Calculated properties

We ran RPBE on r2SCAN+rVV10 geometries on a short-circuited SrRuO3/BaTiO3/SrRuO3 (001) capacitor with a tetragonal P4mm film and SrO-terminated electrodes (thickness 17 cation planes, terminated by TiO2, in-plane biaxial strain -0.6%, SrRuO3 in the cubic perovskite structure strained to match the ferroelectric, abrupt junctions, single-domain state) (remark: the same calculation in r2SCAN+rVV10 missed its lab check; sensitive to spin; a band edge may be pinned at the Fermi level; includes any change in the interface's bonding) and found that its change in the electron barrier on polarization switching (pointing away from the electrode minus toward it) is 0.82 eV.
We ran PBEsol on r2SCAN+rVV10 geometries on a w-Al0.67Sc0.33N(0001) capacitor (Pt(111) electrodes, shorted, V = 0) (16-cation-layer monodomain film, zigzag-chain ordering of the minority cation, abrupt interfaces, face-centered cubic platinum strained to match) (remark: the same calculation in r2SCAN+rVV10 missed its lab check; includes any change in the interface's bonding) and found that its change in the electron barrier on polarization switching (pointing away from the electrode minus toward it) is -0.31 eV.
When a shorted capacitor of wurtzite GaN (0001) between Pd(111) electrodes (8 cation planes thick, fcc Pd strained to fit the film, abrupt single-domain model) is calculated with r2SCAN+rVV10 (remark: this method missed its lab check; includes any change in the interface's bonding), the change in the electron barrier on polarization switching (pointing away from the electrode minus toward it) is 0.22 eV, the change in the electron barrier on polarization switching (pointing away from the electrode minus toward it, scaled to a thick film) is 0.22 eV and the effective screening length is 0.007 Å.
When the short-circuited VN/o-HfO2/VN heterostructure (polar Pca2_1 phase, N-terminated electrodes, all layers (111)-oriented) (abrupt monodomain MFM stack, ferroelectric of 6 cation layers, rs-VN strained to its lattice, P with respect to cubic fluorite) is calculated with PBEsol with a finer k-mesh on r2SCAN+rVV10 geometries (remark: the same calculation in r2SCAN+rVV10 missed its lab check; the electrode is strained by up to 7.3%; an electrode reconstructed; sensitive to the k-mesh; sensitive to spin; includes any change in the interface's bonding), the change in the electron barrier on polarization switching (pointing away from the electrode minus toward it) is -0.19 eV.
When an MFM capacitor at V = 0 (film: Pca21 Hf0.5Zr0.5O2 (001), both electrodes: W (110)) (8 cation planes thick, ordered alloy, bcc W strained to fit the film, abrupt single-domain model, polarization counted from cubic fluorite, with 1/6 O added for each outermost cation at its top interface, at the top electrode) is calculated with TASK on r2SCAN+rVV10 geometries (remark: the same calculation in r2SCAN+rVV10 missed its lab check; includes any change in the interface's bonding), the change in the electron barrier on polarization switching (pointing away from the electrode minus toward it) is -0.28 eV.
When a shorted capacitor of polar (Pca21) ZrO2 (001) between Ta-ended TaC(111) electrodes (8 cation planes thick, rock-salt TaC strained to fit the film, abrupt single-domain model, polarization counted from cubic fluorite) is calculated with PBEsol on r2SCAN+rVV10 geometries (remark: the same calculation in r2SCAN+rVV10 missed its lab check; includes any change in the interface's bonding), the change in the electron barrier on polarization switching (pointing away from the electrode minus toward it) is -0.53 eV.
When an MFM capacitor at V = 0 (film: Pca21 Hf0.5Zr0.5O2 (001), both electrodes: Mo (110)) (8 cation planes thick, ordered alloy, bcc Mo strained to fit the film, abrupt single-domain model, polarization counted from cubic fluorite, with W in place of all the outermost cations and 1 O added for each outermost cation at its top interface, at the bottom electrode) is calculated with spin-polarized r2SCAN+rVV10 on geometries relaxed without spin (remark: the same calculation in r2SCAN+rVV10 missed its lab check; includes any change in the interface's bonding), the change in the electron barrier on polarization switching (pointing away from the electrode minus toward it) is 0.19 eV.
When a metal–ferroelectric–metal stack (P4mm PbTiO3 (001) film, TiN (001) electrodes, short-circuited) (17 cation planes thick, ending in TiO2, rock-salt TiN strained to fit the film, abrupt single-domain model) is calculated with spin-polarized r2SCAN+rVV10 on geometries relaxed without spin (remark: the same calculation in r2SCAN+rVV10 missed its lab check; the electrode is strained by up to 8.1%; sensitive to the k-mesh; carriers spilled into the film in r2SCAN+rVV10, so barriers and fields reflect a pinned band edge, not the interface; includes any change in the interface's bonding), the change in the electron barrier on polarization switching (pointing away from the electrode minus toward it) is 0.39 eV.
We ran RPBE on r2SCAN+rVV10 geometries on a w-AlN(0001) capacitor (Ag(111) electrodes, shorted, V = 0) (8 cation layers thick, fcc Ag strained to match the film, abrupt interfaces, single domain) (remark: the same calculation in r2SCAN+rVV10 missed its lab check; the electrode is strained by up to 5.3%; an electrode reconstructed; includes any change in the interface's bonding) and found that its change in the electron barrier on polarization switching (pointing away from the electrode minus toward it) is 1.19 eV.
When a shorted capacitor of polar (Pca21) Hf0.5Zr0.5O2 (001) on Ti-ended TiN(111) and under W(110) (8 cation planes thick, ordered alloy, rock-salt TiN and bcc W strained to fit the film, abrupt single-domain model, polarization counted from cubic fluorite, at the top electrode) is calculated with LDA on r2SCAN+rVV10 geometries (remark: the same calculation in r2SCAN+rVV10 missed its lab check; includes any change in the interface's bonding), the change in the electron barrier on polarization switching (pointing away from the electrode minus toward it) is -0.48 eV.
When a short-circuited SrRuO3/PbTiO3/SrRuO3 (001) capacitor with a tetragonal P4mm film and SrO-terminated electrodes (thickness 17 cation planes, terminated by TiO2, in-plane biaxial strain -2%, SrRuO3 in the cubic perovskite structure strained to match the ferroelectric, abrupt junctions, single-domain state) is calculated with RPBE on r2SCAN+rVV10 geometries (remark: the same calculation in r2SCAN+rVV10 missed its lab check; sensitive to spin; carriers spilled into the film in r2SCAN+rVV10, so barriers and fields reflect a pinned band edge, not the interface; includes any change in the interface's bonding), the change in the electron barrier on polarization switching (pointing away from the electrode minus toward it) is 1.99 eV.
When a short-circuited Co(0001)/wurtzite GaN(0001)/Co(0001) capacitor (8 cation planes thick, hcp Co strained to fit the film, abrupt single-domain model) is calculated with r2SCAN+rVV10 (remark: this method missed its lab check; an electrode reconstructed; includes any change in the interface's bonding), the change in the electron barrier on polarization switching (pointing away from the electrode minus toward it) is -0.57 eV, the change in the electron barrier on polarization switching (pointing away from the electrode minus toward it, scaled to a thick film) is -0.56 eV and the effective screening length is -0.019 Å.
When a shorted thin-film capacitor of wurtzite-structured AlN(0001) with Ni-terminated NiAl(001) as top and bottom electrodes (film thickness 8 cation planes, CsCl-structured NiAl strained in-plane to match the film, atomically sharp interfaces, single-domain state) is calculated with PBEsol on r2SCAN+rVV10 geometries (remark: the same calculation in r2SCAN+rVV10 missed its lab check; the electrode is strained by up to 6.0%; includes any change in the interface's bonding), the change in the electron barrier on polarization switching (pointing away from the electrode minus toward it) is 0.56 eV.
We ran LDA on r2SCAN+rVV10 geometries on an MFM capacitor at V = 0 (film: Pca21 HfO2 (111), both electrodes: Ru (0001)) (6 cation layers thick, hcp Ru strained to match the film, abrupt interfaces, single domain, polarization relative to cubic fluorite) (remark: the same calculation in r2SCAN+rVV10 missed its lab check; includes any change in the interface's bonding) and found that its change in the electron barrier on polarization switching (pointing away from the electrode minus toward it) is -0.18 eV.
When an MFM capacitor at V = 0 (film: Pca21 ZrO2 (001), both electrodes: Cu (111)) (monodomain ferroelectric 8 cation layers thick, fcc Cu strained to be commensurate with it, sharp interfaces, zero of polarization at cubic fluorite) is calculated with RPBE on r2SCAN+rVV10 geometries (remark: the same calculation in r2SCAN+rVV10 missed its lab check; includes any change in the interface's bonding), the change in the electron barrier on polarization switching (pointing away from the electrode minus toward it) is -0.30 eV.
We ran r2SCAN+rVV10 on a shorted capacitor of wurtzite Al0.67Sc0.33N (0001) on Pt(111) and under Al(111) (8 cation planes thick, ordered alloy with zigzag chains of the rarer cation, fcc Pt and fcc Al strained to fit the film, abrupt single-domain model, at the top electrode) (remark: this method missed its lab check; an electrode reconstructed; includes any change in the interface's bonding) and found that its change in the electron barrier on polarization switching (pointing away from the electrode minus toward it) is 0.05 eV, its change in the electron barrier on polarization switching (pointing away from the electrode minus toward it, scaled to a thick film) is 0.05 eV and its effective screening length is 0.002 Å.
We ran TASK on r2SCAN+rVV10 geometries on a shorted capacitor of wurtzite Al0.67Sc0.33N (0001) on Ti-ended TiN(111) and under Ru(0001) (8 cation planes thick, ordered alloy with zigzag chains of the rarer cation, rock-salt TiN and hcp Ru strained to fit the film, abrupt single-domain model, at the top electrode) (remark: the same calculation in r2SCAN+rVV10 missed its lab check; the bottom electrode is strained by up to 5.6%; includes any change in the interface's bonding) and found that its change in the electron barrier on polarization switching (pointing away from the electrode minus toward it) is 0.01 eV.
When a w-Al0.67Sc0.33N(0001) capacitor (Al(111) electrodes, shorted, V = 0) (10-cation-layer monodomain film, zigzag-chain ordering of the minority cation, abrupt interfaces, face-centered cubic aluminum strained to match) is calculated with RPBE on r2SCAN+rVV10 geometries (remark: the same calculation in r2SCAN+rVV10 missed its lab check; an electrode reconstructed; includes any change in the interface's bonding), the change in the electron barrier on polarization switching (pointing away from the electrode minus toward it) is -0.15 eV.
We ran PBEsol on r2SCAN+rVV10 geometries on a shorted thin-film capacitor of wurtzite-structured Al0.75Sc0.25N(0001) with Ta-terminated TaC(111) as top and bottom electrodes (ferroelectric: 8 cation layers, single domain, ordering: zigzag minority-cation chains, electrodes: rock-salt TaC strained to the ferroelectric, interfaces: abrupt) (remark: the same calculation in r2SCAN+rVV10 missed its lab check; includes any change in the interface's bonding) and found that its change in the electron barrier on polarization switching (pointing away from the electrode minus toward it) is 0.83 eV.
When a shorted capacitor of wurtzite AlN (0001) between Al(111) electrodes (10 cation planes thick, fcc Al strained to fit the film, abrupt single-domain model) is calculated with PBEsol on r2SCAN+rVV10 geometries (remark: the same calculation in r2SCAN+rVV10 missed its lab check; an electrode reconstructed; includes any change in the interface's bonding), the change in the electron barrier on polarization switching (pointing away from the electrode minus toward it) is -0.07 eV.
When a short-circuited SrVO3/KNbO3/SrVO3 (001) capacitor with a tetragonal P4mm film and VO2-terminated electrodes (KO-terminated film of 17 cation planes, cubic perovskite SrVO3 electrodes coherently strained to the film, sharp interfaces, monodomain) is calculated with spin-polarized r2SCAN+rVV10 on geometries relaxed without spin (remark: the same calculation in r2SCAN+rVV10 missed its lab check; sensitive to the k-mesh; sensitive to spin; carriers spilled into the film in r2SCAN+rVV10, so barriers and fields reflect a pinned band edge, not the interface; includes any change in the interface's bonding), the change in the electron barrier on polarization switching (pointing away from the electrode minus toward it) is 0.31 eV.
We ran RPBE on r2SCAN+rVV10 geometries on a shorted capacitor of wurtzite AlN (0001) between W(110) electrodes (10 cation planes thick, bcc W strained to fit the film, abrupt single-domain model) (remark: the same calculation in r2SCAN+rVV10 missed its lab check; includes any change in the interface's bonding) and found that its change in the electron barrier on polarization switching (pointing away from the electrode minus toward it) is -0.86 eV.
When a shorted PbTiO3-based FeCAP (P4mm phase, (001) orientation) with Pd(001) electrodes (16 cation planes thick, ending in TiO2 below and PbO above, fcc Pd strained to fit the film, abrupt single-domain model, at the bottom electrode) is calculated with LDA on r2SCAN+rVV10 geometries (remark: the same calculation in r2SCAN+rVV10 missed its lab check; carriers spilled into the film in r2SCAN+rVV10, so barriers and fields reflect a pinned band edge, not the interface; includes any change in the interface's bonding), the change in the electron barrier on polarization switching (pointing away from the electrode minus toward it) is 1.04 eV.
We ran r2SCAN+rVV10 on a shorted capacitor of wurtzite AlN (0001) between Ta-ended TaC(111) electrodes (8 cation planes thick, rock-salt TaC strained to fit the film, abrupt single-domain model) (remark: this method missed its lab check; includes any change in the interface's bonding) and found that its change in the electron barrier on polarization switching (pointing away from the electrode minus toward it) is 0.88 eV, its change in the electron barrier on polarization switching (pointing away from the electrode minus toward it, scaled to a thick film) is 0.91 eV and its effective screening length is 0.030 Å.
We ran RPBE on r2SCAN+rVV10 geometries on the short-circuited NiSi2/o-ZrO2/NiSi2 heterostructure (polar Pca2_1 phase, Si-terminated electrodes, all layers (111)-oriented) (idealized single-domain stack with sharp interfaces, film of 6 cation planes, its in-plane lattice imposed on NiSi2 (CaF2 prototype), polarization taken as the change from cubic fluorite) (remark: the same calculation in r2SCAN+rVV10 missed its lab check; the electrode is strained by up to 5.6%; includes any change in the interface's bonding) and found that its change in the electron barrier on polarization switching (pointing away from the electrode minus toward it) is -0.36 eV.
We ran TASK on r2SCAN+rVV10 geometries on (001)-oriented polar orthorhombic Hf0.5Zr0.5O2 (space group Pca2_1) between short-circuited niobium-terminated NbN(111) electrodes (8 cation layers, ordered alloy, rock-salt NbN strained to match the film, abrupt interfaces, single domain, polarization referenced to cubic fluorite) (remark: the same calculation in r2SCAN+rVV10 missed its lab check; an electrode reconstructed; includes any change in the interface's bonding) and found that its change in the electron barrier on polarization switching (pointing away from the electrode minus toward it) is 0.80 eV.
When a w-Al0.67Sc0.33N(0001) capacitor (Rh(110) electrodes, shorted, V = 0) (8-cation-layer monodomain film, zigzag-chain ordering of the minority cation, abrupt interfaces, face-centered cubic rhodium strained to match) is calculated with LDA on r2SCAN+rVV10 geometries (remark: the same calculation in r2SCAN+rVV10 missed its lab check; the electrode is strained by up to 5.0%; includes any change in the interface's bonding), the change in the electron barrier on polarization switching (pointing away from the electrode minus toward it) is 0.83 eV.
We ran PBEsol on r2SCAN+rVV10 geometries on a shorted capacitor of polar (Pca21) Hf0.5Zr0.5O2 (111) between Ru(0001) electrodes (6 cation planes thick, ordered alloy, at +1% biaxial strain, hcp Ru strained to fit the film, abrupt single-domain model, polarization counted from cubic fluorite) (remark: the same calculation in r2SCAN+rVV10 missed its lab check; includes any change in the interface's bonding) and found that its change in the electron barrier on polarization switching (pointing away from the electrode minus toward it) is -0.18 eV.
We ran LDA on r2SCAN+rVV10 geometries on a shorted BaTiO3-based FeCAP (P4mm phase, (001) orientation) with Pt(001) electrodes (21 cation planes thick, ending in BaO, fcc Pt strained to fit the film, abrupt single-domain model) (remark: the same calculation in r2SCAN+rVV10 missed its lab check; includes any change in the interface's bonding) and found that its change in the electron barrier on polarization switching (pointing away from the electrode minus toward it) is -0.36 eV.
When (001)-oriented polar orthorhombic Hf0.5Zr0.5O2 (space group Pca2_1) between short-circuited titanium-terminated TiB2(0001) electrodes (idealized single-domain stack with sharp interfaces, ordered alloy film of 8 cation planes, its in-plane lattice imposed on TiB2 (AlB2 prototype), polarization taken as the change from cubic fluorite) is calculated with PBEsol on r2SCAN+rVV10 geometries (remark: the same calculation in r2SCAN+rVV10 missed its lab check; a band edge is near the Fermi level in r2SCAN+rVV10, so carriers may spill into the film; includes any change in the interface's bonding), the change in the electron barrier on polarization switching (pointing away from the electrode minus toward it) is 0.46 eV.
We ran LDA on r2SCAN+rVV10 geometries on a w-Al0.67Sc0.33N(0001) capacitor (W(110) electrodes, shorted, V = 0) (6 cation layers, cation-ordered alloy with the minority species in zigzag chains, body-centered cubic W strained into lattice match with the film, sharp-interface monodomain model) (remark: the same calculation in r2SCAN+rVV10 missed its lab check; the film is so thin that its interfaces distort its middle; includes any change in the interface's bonding) and found that its change in the electron barrier on polarization switching (pointing away from the electrode minus toward it) is -0.55 eV.
When a shorted thin-film capacitor of wurtzite-structured Al0.67Sc0.33N(0001) with Co-terminated CoAl(001) as top and bottom electrodes (8 cation layers, cation-ordered alloy with the minority species in zigzag chains, CsCl-structured CoAl strained into lattice match with the film, sharp-interface monodomain model) is calculated with PBEsol with a finer k-mesh on r2SCAN+rVV10 geometries (remark: the same calculation in r2SCAN+rVV10 missed its lab check; sensitive to spin; includes any change in the interface's bonding), the change in the electron barrier on polarization switching (pointing away from the electrode minus toward it) is 1.03 eV.